Calculated properties

Calculations on PtNiCu6 [P4/mmm] with PBE yield a volume of 12.3 Å³/atom.